crystal, space group, method, energy of formation [eV per atom]
C5Rh3Sr4, "C2/m, monoclinic", r2SCAN, -0.25
Ge14P3Si15, "P1, triclinic", r2SCAN, 0.06